| Crystal | Symmetry | Functional | Tuned SR EXX fraction [%] | Mean-square spread of the Wannier orbital chosen for optimal tuning [Å²] |
|---|---|---|---|---|
| ilmenite-type MgSnO3 | R-3 | an optimally tuned hybrid (PBE-based) | 27.4 | 0.90 |
| Cd3BeTe4 | I-42m | an optimally tuned hybrid (PBE-based) | 34.5 | 3.38 |